Relaxed structures from a DFT study of these cases:
- an N vacancy with added Cl near the interface of Al2SiO5 on GaN(0001)
- an N vacancy near the interface of Al2SiO5 on GaN(0001)

They can include metastable forms and reference structures, such as a clean host or a free molecule. Learned potentials proposed many of the starting structures, and made any amorphous part.

A periodic cell (Al30ClGa75H4N74O76Si15, charge +2), relaxed in HSE06:
275
Lattice="11.4785 0 0 -0.4415 11.47 0 0.5053 -0.5656 23.5528" pbc="T T T"
N 3.568 0.916 0.041
N 0.979 10.132 0.045
N 0.45 1.659 0.073
N 2.672 3.956 0.087
N 8.043 5.543 0.096
N 10.264 7.838 0.072
N 7.216 8.585 0.063
N 9.36 10.858 0.086
Ga 8.442 0.711 0.504
Ga 5.366 1.476 0.498
Ga 7.548 3.723 0.549
Ga 3.61 7.522 0.526
Ga 10.662 3.006 0.632
Ga 4.48 4.507 0.576
Ga 1.389 5.291 0.61
Ga 9.853 5.992 0.599
Ga 6.668 6.811 0.635
Ga 0.568 8.322 0.649
Ga 5.831 9.819 0.56
Ga 2.797 10.549 0.591
Ga 2.225 2.187 0.687
Ga 8.916 9.069 0.725
Ga -0.355 11.37 0.709
N 8.445 0.678 2.486
N 5.371 1.434 2.49
N 7.571 3.731 2.518
N 4.482 4.493 2.549
N 3.588 7.55 2.529
N 5.821 9.87 2.527
N 2.267 2.185 2.621
N 10.658 2.975 2.584
N 1.397 5.29 2.571
N 9.797 6.031 2.566
N 6.691 6.801 2.593
N 0.534 8.324 2.586
N 8.918 9.091 2.644
N 2.732 10.611 2.564
N -0.376 11.371 2.629
Ga 5.806 3.227 3.139
Ga 6.693 0.17 3.155
Ga 3.618 0.918 3.185
Ga 0.491 1.694 3.218
Ga 8.882 2.459 3.159
Ga 2.721 4 3.164
Ga 11.114 4.76 3.193
Ga 8.018 5.517 3.165
Ga 4.914 6.28 3.162
Ga 1.856 7.055 3.215
Ga 10.245 7.806 3.213
Ga 7.127 8.585 3.194
Ga 4.057 9.323 3.151
Ga 0.969 10.106 3.21
Ga 9.323 10.889 3.212
N 6.697 0.163 5.127
N 8.886 2.455 5.125
N 5.804 3.234 5.107
N 2.711 3.998 5.133
N 11.111 4.751 5.147
N 8.014 5.518 5.132
N 4.911 6.281 5.133
N 4.047 9.329 5.124
N 3.6 0.928 5.186
N 0.492 1.691 5.174
N 1.837 7.06 5.172
N 10.23 7.824 5.17
N 7.117 8.591 5.155
N 0.945 10.114 5.165
N 9.334 10.886 5.164
Ga 5.401 1.459 5.711
Ga 2.246 2.236 5.732
Ga 7.568 3.734 5.741
Ga 4.477 4.501 5.747
Ga 9.783 6.028 5.742
Ga 6.676 6.795 5.739
Ga 2.718 10.57 5.742
Ga 11.538 -0.092 5.801
Ga 8.457 0.682 5.777
Ga 10.644 2.974 5.76
Ga 1.394 5.271 5.763
Ga 3.61 7.556 5.782
Ga 0.516 8.334 5.794
Ga 8.885 9.097 5.765
Ga 5.789 9.854 5.78
N 8.459 0.679 7.74
N 5.381 1.466 7.694
N 2.246 2.229 7.747
N 10.651 2.969 7.721
N 7.56 3.724 7.707
N 4.463 4.492 7.721
N 1.395 5.267 7.721
N 9.791 6.029 7.692
N 6.665 6.795 7.698
N 3.604 7.558 7.748
N 8.874 9.101 7.727
N 2.713 10.591 7.737
N 11.533 -0.088 7.78
N 0.525 8.362 7.759
N 5.758 9.863 7.757
Ga 3.6 0.933 7.975
Ga 6.688 0.176 8.326
Ga 5.794 3.25 8.344
Ga 11.11 4.751 8.318
Ga 8.009 5.53 8.262
Ga 1.836 7.049 8.344
Ga 10.216 7.824 8.288
Ga 7.103 8.577 8.339
Ga 0.472 1.7 8.37
Ga 8.893 2.469 8.353
Ga 2.71 4.022 8.373
Ga 4.916 6.267 8.359
Ga 0.955 10.147 8.425
Ga 9.318 10.861 8.399
Ga 4.011 9.315 8.452
N 8.027 5.547 10.19
N 10.209 7.808 10.227
N 6.709 0.188 10.263
N 8.885 2.481 10.329
N 5.795 3.268 10.319
N 11.118 4.74 10.271
N 4.931 6.199 10.323
N 1.818 7.063 10.29
N 7.069 8.57 10.282
Cl 3.579 0.828 10.447
N 0.425 1.714 10.354
N 2.689 4.078 10.379
N 0.918 10.168 10.421
N 9.301 10.845 10.395
N 3.986 9.219 10.45
Ga 9.782 6.037 10.769
Ga 0.442 8.308 10.814
Ga 7.588 3.827 10.852
Ga 6.691 6.775 10.865
Ga 5.768 9.853 10.935
Ga 11.466 -0.063 11.048
Ga 8.458 0.681 10.958
Ga 1.989 2.486 11.033
Ga 10.603 3.027 10.993
Ga 1.32 5.361 10.981
Ga 3.609 7.381 11.044
Ga 8.838 9.013 10.973
Ga 5.698 1.534 11.057
Ga 4.475 4.494 11.066
Ga 2.529 9.945 11.504
H 8.969 8.598 12.44
O 1.136 8.645 12.538
O 9.793 5.754 12.591
O 6.85 6.404 12.648
O 6.091 10.386 12.601
O 7.613 3.85 12.713
O 8.4 1.087 12.829
O 2.239 2.097 12.796
O 3.526 6.95 12.82
O 11.13 0.373 12.912
O 5.559 1.831 12.871
O 11.124 3.175 12.87
O 4.177 4.119 12.944
O 1.066 5.498 12.881
O 3.388 10.434 13.005
Al 7.237 2.289 13.482
Al 8.252 5.468 13.454
Al 0.596 1.795 13.588
Al 3.916 2.241 13.624
Al 10.97 4.849 13.582
Al 2.25 6.434 13.835
Al 9.547 0.161 13.879
O 8.225 10.055 13.981
Si 0.675 8.883 14.082
Si 6.534 10.068 14.084
Al 6.406 7.041 14.261
O 10.606 8.741 14.329
Si 4.376 4.714 14.488
O 1.384 10.247 14.548
Si 2.926 10.817 14.494
O 9.232 4.506 14.644
O 8.174 7.002 14.577
O 5.979 8.644 14.568
O 3.522 0.92 14.681
O 5.634 5.59 14.83
Al 8.948 8.585 14.815
O 1.349 7.584 14.882
O 7.347 2.494 15.139
O 4.261 3.205 15.15
O 3.016 5.401 15.134
O 6.588 -0.298 15.163
O 0.856 1.784 15.239
O 11.319 5.443 15.338
O 9.79 0.75 15.44
O 3.645 10.318 15.91
Si 9.883 4.881 16.065
Al 0.356 6.903 16.296
O 8.686 9.231 16.361
Si 6.875 2.448 16.627
Al 1.223 1.063 16.707
Al 5.307 11.055 16.675
O 5.527 1.489 16.826
Al 3.941 2.352 16.751
O 10.158 3.545 16.936
O 9.525 6.178 16.929
Al 9.576 1.149 17.048
O 0.904 10.785 16.987
Al 2.784 5.005 17.074
O 11.285 8.304 17.14
O 1.675 3.591 17.158
O 6.706 3.885 17.274
O 2.877 1.098 17.358
O 1.552 6.289 17.399
Al 2.757 10.729 17.464
O 7.926 1.595 17.585
O 4.088 3.859 17.715
O 3.922 6.568 17.722
O 6.694 6.778 17.735
O 6.603 10.091 17.747
Si 8.209 9.638 17.794
O 11.304 1.433 17.947
Al 11.638 3.337 17.88
Si 0.483 9.501 17.908
O 9.455 -0.353 18.203
Al 8.397 6.697 18.235
O 2.098 9.105 18.17
O 4.325 10.851 18.244
Si 5.331 6.883 18.549
Al 2.502 7.386 18.478
Al 5.621 4.078 18.624
O 8.489 8.406 18.789
Al 5.516 10.042 19.236
O 11.265 10.13 19.184
Al 10.794 0.094 19.304
O 8.783 5.321 19.323
O 4.956 8.303 19.259
Al 7.551 1.705 19.445
O 11.289 4.134 19.388
O 9.142 2.566 19.569
O 6.188 2.769 19.643
O 5.397 5.572 19.571
Si 9.688 4.12 19.788
O 7.163 0.024 19.963
O 2.066 6.979 20.046
O 10.666 0.878 20.922
O 5.372 10.004 21.085
O 1.709 -0.376 21.3
O 1.394 2.558 21.308
O 2.313 4.716 21.287
O 9.384 7.279 21.318
O 7.612 1.917 21.382
O 4.581 2.589 21.422
O 10.028 3.846 21.407
O 6.338 7.476 21.354
O 2.922 9.067 21.368
O 8.049 9.813 21.374
Si 6.204 2.901 21.543
Al 0.429 4.229 21.512
O 6.657 4.443 21.51
Al 5.643 5.858 21.527
O 0.318 6.046 21.491
Si 2.378 6.345 21.492
O 4.025 6.676 21.508
O 0.218 8.651 21.469
Si 6.775 10.773 21.498
Al 9.399 2.135 21.557
Al 4.588 8.432 21.551
Al 7.918 8.099 21.724
Al 0.814 0.99 21.776
Al 3.023 3.199 21.792
Si 1.506 9.593 21.822
Si 10.869 7.317 21.871
H 4.025 0.355 22.575
H 8.512 4.985 22.631
H 9.859 10.212 22.623
N 7.168 -0.363 23.267
N 9.439 1.915 23.446
N 6.286 2.675 23.437
N 2.297 6.515 23.371
N 11.672 4.165 23.498
N 5.452 5.705 23.538
N 4.609 8.731 23.508

A periodic cell (Al30ClGa75H4N74O76Si15, charge +1, net moment 1 μB), relaxed in HSE06:
275
Lattice="11.4785 0 0 -0.4415 11.47 0 0.5053 -0.5656 23.5528" pbc="T T T"
N 3.57 0.915 0.029
N 0.98 10.131 0.035
N 0.452 1.657 0.063
N 2.673 3.956 0.079
N 8.046 5.542 0.085
N 10.265 7.837 0.063
N 7.217 8.585 0.052
N 9.362 10.858 0.075
Ga 8.444 0.71 0.502
Ga 5.367 1.476 0.495
Ga 7.55 3.722 0.547
Ga 3.613 7.522 0.525
Ga 10.664 3.005 0.63
Ga 4.481 4.507 0.574
Ga 1.389 5.289 0.608
Ga 9.854 5.991 0.595
Ga 6.672 6.811 0.63
Ga 0.568 8.323 0.644
Ga 5.832 9.818 0.557
Ga 2.799 10.549 0.586
Ga 2.227 2.186 0.682
Ga 8.918 9.069 0.719
Ga -0.354 11.369 0.704
N 8.448 0.678 2.477
N 5.375 1.433 2.478
N 7.573 3.731 2.509
N 4.485 4.493 2.541
N 3.591 7.549 2.519
N 5.824 9.869 2.517
N 2.269 2.185 2.61
N 10.66 2.975 2.576
N 1.399 5.29 2.563
N 9.8 6.03 2.556
N 6.694 6.801 2.583
N 0.537 8.324 2.576
N 8.92 9.091 2.634
N 2.735 10.61 2.552
N -0.373 11.37 2.619
Ga 5.809 3.225 3.138
Ga 6.696 0.17 3.152
Ga 3.621 0.917 3.182
Ga 0.494 1.694 3.217
Ga 8.884 2.459 3.158
Ga 2.723 3.999 3.164
Ga 11.116 4.76 3.192
Ga 8.021 5.517 3.164
Ga 4.917 6.28 3.161
Ga 1.859 7.054 3.213
Ga 10.248 7.806 3.211
Ga 7.13 8.584 3.193
Ga 4.06 9.323 3.15
Ga 0.973 10.106 3.208
Ga 9.326 10.888 3.21
N 6.702 0.162 5.118
N 8.889 2.455 5.118
N 5.808 3.234 5.1
N 2.715 3.998 5.126
N 11.114 4.752 5.141
N 8.018 5.518 5.125
N 4.915 6.28 5.127
N 7.121 8.59 5.149
N 4.051 9.329 5.117
N 3.605 0.927 5.172
N 0.495 1.691 5.166
N 1.841 7.06 5.164
N 10.234 7.823 5.162
N 0.95 10.112 5.157
N 9.338 10.885 5.157
Ga 5.404 1.458 5.71
Ga 2.251 2.234 5.734
Ga 7.571 3.734 5.742
Ga 4.48 4.501 5.749
Ga 9.786 6.028 5.745
Ga 6.68 6.795 5.741
Ga 2.722 10.572 5.744
Ga 11.543 -0.092 5.803
Ga 8.461 0.681 5.778
Ga 10.648 2.973 5.761
Ga 1.397 5.271 5.765
Ga 3.614 7.556 5.783
Ga 0.52 8.333 5.795
Ga 8.889 9.097 5.767
Ga 5.793 9.854 5.781
N 8.464 0.679 7.739
N 5.386 1.466 7.69
N 2.249 2.23 7.742
N 10.655 2.97 7.72
N 7.563 3.726 7.705
N 4.466 4.493 7.718
N 1.398 5.269 7.72
N 9.794 6.03 7.692
N 6.669 6.796 7.698
N 3.608 7.558 7.745
N 8.88 9.101 7.726
N 2.718 10.59 7.734
N 11.537 -0.088 7.778
N 0.529 8.36 7.756
N 5.765 9.862 7.754
Ga 3.603 0.933 7.981
Ga 6.693 0.176 8.329
Ga 5.797 3.25 8.345
Ga 11.114 4.751 8.321
Ga 8.013 5.53 8.265
Ga 1.841 7.051 8.349
Ga 10.221 7.826 8.292
Ga 7.109 8.578 8.341
Ga 0.476 1.7 8.375
Ga 8.897 2.469 8.354
Ga 2.713 4.02 8.376
Ga 4.919 6.267 8.361
Ga 0.96 10.146 8.429
Ga 9.324 10.861 8.405
Ga 4.016 9.316 8.454
N 8.031 5.548 10.195
N 10.216 7.808 10.232
N 6.715 0.185 10.268
N 8.89 2.482 10.333
N 5.799 3.268 10.321
N 11.122 4.742 10.277
N 4.935 6.201 10.326
N 1.826 7.063 10.296
N 7.082 8.568 10.286
N 0.428 1.712 10.362
N 2.693 4.079 10.383
N 0.926 10.165 10.429
N 9.306 10.843 10.403
Cl 3.585 0.824 10.455
N 3.999 9.219 10.455
Ga 9.786 6.038 10.772
Ga 0.451 8.309 10.819
Ga 7.591 3.825 10.852
Ga 6.694 6.776 10.864
Ga 5.78 9.853 10.933
Ga 8.464 0.684 10.961
Ga 1.993 2.486 11.038
Ga 10.609 3.027 10.996
Ga 1.325 5.361 10.986
Ga 8.849 9.012 10.979
Ga 11.472 -0.066 11.06
Ga 5.705 1.535 11.06
Ga 4.478 4.494 11.063
Ga 3.616 7.385 11.051
Ga 2.546 9.958 11.5
H 8.972 8.601 12.451
O 9.794 5.762 12.6
O 1.125 8.626 12.556
O 6.087 10.376 12.61
O 7.609 3.858 12.717
O 6.849 6.411 12.653
O 8.395 1.091 12.841
O 2.24 2.099 12.809
O 3.54 6.96 12.836
O 11.124 0.377 12.932
O 5.554 1.832 12.88
O 11.124 3.182 12.887
O 1.066 5.51 12.894
O 4.176 4.124 12.953
O 3.391 10.434 13.02
Al 7.232 2.296 13.48
Al 8.25 5.473 13.453
Al 0.594 1.8 13.592
Al 3.914 2.247 13.627
Al 10.973 4.856 13.584
Al 2.25 6.452 13.836
Al 9.544 0.17 13.886
O 8.221 10.062 13.995
Si 0.67 8.887 14.091
Si 6.53 10.07 14.092
Al 6.401 7.045 14.262
O 10.607 8.739 14.366
Si 4.37 4.722 14.49
Si 2.921 10.824 14.5
O 9.221 4.507 14.649
O 8.17 7.004 14.584
O 5.984 8.647 14.591
O 1.379 10.255 14.555
O 3.523 0.927 14.7
O 5.627 5.599 14.842
Al 8.94 8.588 14.818
O 1.355 7.594 14.901
O 7.333 2.494 15.142
O 3.011 5.411 15.141
O 6.579 -0.296 15.171
O 0.848 1.78 15.247
O 4.251 3.214 15.158
O 11.308 5.448 15.35
O 9.781 0.749 15.454
O 3.635 10.319 15.92
Si 9.87 4.879 16.067
Al 0.36 6.904 16.297
O 8.684 9.229 16.37
Si 6.854 2.448 16.627
Al 1.206 1.038 16.704
Al 3.914 2.347 16.745
Al 5.294 11.056 16.678
O 5.507 1.49 16.831
O 10.15 3.532 16.929
O 9.502 6.164 16.94
O 0.89 10.766 16.99
Al 9.564 1.169 17.054
O 1.674 3.595 17.146
Al 2.782 5.007 17.064
O 11.274 8.283 17.17
O 6.692 3.885 17.274
O 2.856 1.089 17.367
O 1.55 6.287 17.404
Al 2.746 10.723 17.472
O 7.907 1.595 17.584
O 4.074 3.852 17.721
O 3.919 6.569 17.723
O 6.689 6.779 17.744
Si 8.201 9.641 17.799
O 6.593 10.091 17.75
O 11.3 1.429 17.948
Al 11.638 3.332 17.866
Si 0.472 9.489 17.921
O 9.441 -0.346 18.209
Al 8.389 6.697 18.244
O 2.09 9.101 18.182
O 4.315 10.85 18.251
Al 2.499 7.382 18.481
Al 5.606 4.073 18.624
Si 5.324 6.881 18.554
O 8.478 8.409 18.796
Al 5.509 10.042 19.237
O 11.25 10.128 19.19
Al 10.785 0.096 19.301
O 8.778 5.319 19.332
O 4.947 8.302 19.261
Al 7.548 1.706 19.443
O 11.286 4.133 19.371
O 9.142 2.562 19.555
O 6.184 2.768 19.641
O 5.388 5.567 19.571
Si 9.689 4.116 19.779
O 7.155 0.027 19.962
O 2.063 6.978 20.05
O 10.665 0.878 20.919
O 5.373 10.001 21.083
O 1.707 -0.379 21.288
O 1.395 2.556 21.297
O 2.313 4.715 21.281
O 9.385 7.285 21.307
O 6.341 7.473 21.343
O 7.616 1.922 21.375
O 4.58 2.589 21.415
O 10.033 3.838 21.396
O 2.924 9.071 21.356
O 8.049 9.815 21.363
Si 6.205 2.902 21.542
Al 0.429 4.227 21.512
O 6.659 4.443 21.502
Al 5.645 5.857 21.528
O 0.306 6.038 21.48
Si 2.385 6.342 21.492
O 4.028 6.675 21.501
Al 4.588 8.431 21.546
O 0.223 8.645 21.459
Si 6.775 10.773 21.495
Al 9.4 2.132 21.556
Al 7.919 8.101 21.716
Al 0.815 0.989 21.77
Al 3.023 3.197 21.787
Si 1.507 9.591 21.814
Si 10.869 7.314 21.864
H 4.027 0.356 22.563
H 8.514 4.984 22.621
H 9.86 10.213 22.612
N 7.17 -0.362 23.258
N 9.441 1.914 23.44
N 6.287 2.675 23.427
N 2.297 6.514 23.362
N 11.674 4.163 23.49
N 5.453 5.705 23.529
N 4.611 8.729 23.497
